With rev-vdW-DF2, we obtain for Cu2GaBS4 (I-4) (uniaxial strain ∥ [100]: +1.5%) an energy relative to the unstrained cell of 0.909 meV/atom and a uniaxial stress, positive in tension of 1.220 GPa.

With DFT-r2SCAN, we obtain for Cs2SrF4 (I4/mmm) ((001) biaxial strain, ε_∥ = +1%, ε_⊥ = 0) an energy relative to the unstrained cell of 1.216 meV/atom and a mean in-plane stress, positive in tension of 0.792 GPa.

With GFN1-xTB (tight binding), we obtain for GeSi2 (Imma) (-0.5% uniaxial strain along [010]) an energy relative to the unstrained cell of 0.203 meV/atom and a uniaxial stress, positive in tension of -0.574 GPa.

With DFT-PBEsol, we obtain for MgHgZn2S4 (R3m) (+2.4% equibiaxial strain in (0001)) an energy relative to the unstrained cell of 8.564 meV/atom and a mean in-plane stress, positive in tension of 2.610 GPa.

Calculations on Ti2Bi (I4/mmm) (+1% equibiaxial strain in (100)) with PET-OMat-S (machine-learned potential) yield an energy relative to the unstrained cell of 1.298 meV/atom and a mean in-plane stress, positive in tension of 1.041 GPa.

Calculations on 4H-gallium(II) selenide (uniaxial strain ∥ [11-20]: -1%) with PBEsol+D3 yield an energy relative to the unstrained cell of 0.719 meV/atom and a uniaxial stress, positive in tension of -0.900 GPa.

Calculations on 1T-HfSe2 (P-3m1) (-1.6% uniaxial strain along [1-100]) with PET-MAD-S 1.6+D3(BJ) (machine-learned potential) yield an energy relative to the unstrained cell of 2.343 meV/atom and a uniaxial stress, positive in tension of -1.864 GPa.

With DFT-PBEsol, we obtain for monoclinic hafnium dioxide (P21/c) (uniaxial strain ∥ [001]: +3%) an energy relative to the unstrained cell of 6.806 meV/atom and a uniaxial stress, positive in tension of 7.093 GPa.

Calculations on Ag3PS4 (silver tetrathiophosphate) (Pmn21) (+1% equibiaxial strain in (100)) with r2SCAN+D4 yield an energy relative to the unstrained cell of 1.029 meV/atom and a mean in-plane stress, positive in tension of 0.769 GPa.

With DFT-r2SCAN, we obtain for zinc blende SiGe (F-43m) (under +4.5% shear between [001] and [110]) an energy relative to the unstrained cell of 10.42 meV/atom and a shear stress of 3.473 GPa.

With DFT-r2SCAN, we obtain for InGaAl3N5 (R3m) ((0001) biaxial strain, ε_∥ = +3%, ε_⊥ = 0) an energy relative to the unstrained cell of 27.86 meV/atom and a mean in-plane stress, positive in tension of 12.27 GPa.

Calculations on In3Al2P3As2 (Imm2) (-2% equibiaxial strain in (001)) with DFT-r2SCAN yield an energy relative to the unstrained cell of 6.578 meV/atom and a mean in-plane stress, positive in tension of -2.195 GPa.

Calculations on BaCa4Cd (P4/mmm) (+3% equibiaxial strain in (001)) with PET-OMAD-S (machine-learned potential) yield an energy relative to the unstrained cell of 4.712 meV/atom and a mean in-plane stress, positive in tension of 0.657 GPa.

With DFT-r2SCAN, we obtain for 2H-YCuO2 (uniaxial ε_[0001] = +1.6%, ε_⊥ = 0) an energy relative to the unstrained cell of 3.457 meV/atom and a uniaxial stress, positive in tension of 4.473 GPa.

With PET-OMAD-S (machine-learned potential), we obtain for AgAlSe2 (silver aluminum diselenide) (P-4m2) (+0.75% equibiaxial strain in (001)) an energy relative to the unstrained cell of 0.451 meV/atom and a mean in-plane stress, positive in tension of 0.405 GPa.

Calculations on SiSn (Pmma) (+1.2% biaxial strain in the (001) plane) with vdW-DF-C09 yield an energy relative to the unstrained cell of 1.682 meV/atom and a mean in-plane stress, positive in tension of 0.901 GPa.

Calculations on MoGeO2 (R-3m) (uniaxial strain ∥ [11-20]: -3%) with DFT-r2SCAN (remark: doubtful) yield an energy relative to the unstrained cell of 6.782 meV/atom.

Calculations on SrHgSi (P63/mmc) (uniaxial strain ∥ [0001]: +0.8%) with DFT-PBEsol yield an energy relative to the unstrained cell of 0.275 meV/atom and a uniaxial stress, positive in tension of 0.468 GPa.

Calculations on Zr4RuCu (Cmmm) (-0.5% equibiaxial strain in (100)) with PET-OMAD-S (machine-learned potential) yield an energy relative to the unstrained cell of 0.475 meV/atom and a mean in-plane stress, positive in tension of -0.850 GPa.

With PET-MAD-S 1.6 (machine-learned potential), we obtain for YAlO3 (yttrium monoaluminate) (Pnma) (-1.6% equibiaxial strain in (001)) an energy relative to the unstrained cell of 6.303 meV/atom and a mean in-plane stress, positive in tension of -6.368 GPa.

With PET-OMat-S (machine-learned potential), we obtain for ScAlN2 (I41/amd) ((110) biaxial strain, ε_∥ = -4.5%, ε_⊥ = 0) an energy relative to the unstrained cell of 81.45 meV/atom and a mean in-plane stress, positive in tension of -31.64 GPa.

With DFT-HSE06, we obtain for SnSi7 (R3) ((0001) biaxial strain, ε_∥ = +4.5%, ε_⊥ = 0) an energy relative to the unstrained cell of 44.49 meV/atom and a mean in-plane stress, positive in tension of 7.365 GPa.

Calculations on La3Ga2 (I4/mmm) (+3% equibiaxial strain in (001)) with r2SCAN+SOC (remark: doubtful) yield an energy relative to the unstrained cell of 7.508 meV/atom.

Calculations on AgHg2BSe4 (I-4) (+1.6% equibiaxial strain in (001)) with DFT (LDA) yield an energy relative to the unstrained cell of 2.077 meV/atom and a mean in-plane stress, positive in tension of 0.900 GPa.

With DFT-r2SCAN, we obtain for epsilon-FeSi (P213) (+3% biaxial strain in the (001) plane, other dimensions held) an energy relative to the unstrained cell of 31.50 meV/atom and a mean in-plane stress, positive in tension of 14.68 GPa.

With DFT-PBEsol, we obtain for MgIn2HfO6 (R3) (uniaxial ε_[11-20] = -4.5%, ε_⊥ = 0) an energy relative to the unstrained cell of 22.20 meV/atom and a uniaxial stress, positive in tension of -13.38 GPa.

With r2SCAN+D3(BJ), we obtain for TiGeSi2O8 (Immm) (+1.6% equibiaxial strain in (001)) an energy relative to the unstrained cell of 11.12 meV/atom and a mean in-plane stress, positive in tension of 12.29 GPa.

With DFT-r2SCAN, we obtain for B3As2Sb (P3m1) (-0.75% biaxial strain in the (10-10) plane) an energy relative to the unstrained cell of 1.773 meV/atom and a mean in-plane stress, positive in tension of -2.470 GPa.

With DFT-PBEsol, we obtain for InGa3P2As2 (R3m) (under +1.12% shear between [0001] and [1-100]) an energy relative to the unstrained cell of 0.319 meV/atom and a shear stress of 0.404 GPa.

Calculations on Li7TaO6 (R3) (+1.2% uniaxial strain along [0001]) with AM05 yield an energy relative to the unstrained cell of 0.520 meV/atom and a uniaxial stress, positive in tension of 1.665 GPa.

With SevenNet-0 (machine-learned potential), we obtain for CdAl4P4Te (R3m) (uniaxial ε_[11-20] = +2%, ε_⊥ = 0) an energy relative to the unstrained cell of 3.203 meV/atom and a uniaxial stress, positive in tension of 2.220 GPa.

Calculations on InSbGeTe4 (R3m) ((0001) biaxial strain, ε_∥ = +2%, ε_⊥ = 0) with rVV10 yield an energy relative to the unstrained cell of 7.135 meV/atom and a mean in-plane stress, positive in tension of 1.716 GPa.